* ordered ZnTe0.5Se0.5 (space group Cm): r2SCAN lowest zone-center optical phonon frequency (negative if imaginary) 39.10 cm^-1
* Si4C3Ge (space group Pmm2), ε_biax = +2% in the (001) plane, all other strains zero: PBEsol lowest zone-center optical phonon frequency (negative if imaginary) 138.5 cm^-1